Simulation summary

[optB88-vdW//rev-vdW-DF2] the reaction CH2NC(CH3)NCH2* → CH2NC(CH3)NCH* + H* on Ni-terminated δ-Ni2Si(100) (axes b < a < c) (remark: the same calculation in rev-vdW-DF2 missed its lab check): activation barrier from the adsorbed reactant = 0.99 eV